Computed values

Compound & Symmetry & Case & Functional & Result \\
\hline
AgPd2Zn & Fm-3m, No. 225 & initial symmetry I4/mmm & DFT (r2SCAN) & calculated density 10.65 g/cm^3; average nearest-neighbor distance 2.694 Å; a-axis lattice constant 6.221 Å; shortest distance between palladium and a neighbouring atom 2.694 Å \\
La2W & I4/mmm & - & DFT (r2SCAN) & calculated density 8.566 g/cm^3; average nearest-neighbor distance 3.087 Å; a-axis lattice constant 3.509 Å; unit cell dimension c 14.54 Å; average of the 14 shortest interatomic distances from the La site 3.750 Å \\
Ti3Co2RuSi3 & Cm, No. 8 & - & DFT (r2SCAN) & calculated density 5.520 g/cm^3; average nearest-neighbor distance 2.340 Å; a-axis lattice constant 13.00 Å; cell parameter along the b axis 3.862 Å; unit cell dimension c 5.895 Å; conventional unit-cell parameter β 114.7 ° \\
Sn2GeZnSe4 & Pm & - & r2SCAN+rVV10 & calculated density 5.461 g/cm^3; average nearest-neighbor distance 2.553 Å; a-axis lattice constant 4.798 Å; cell parameter along the b axis 3.967 Å; unit cell dimension c 11.06 Å; conventional unit-cell parameter β 93.38 ° \\